DFT results

Co2Ir3NiAl6 in Pm; r2SCAN; mean bond length between the Ir site and its 14 nearest neighbours: 2.727 Å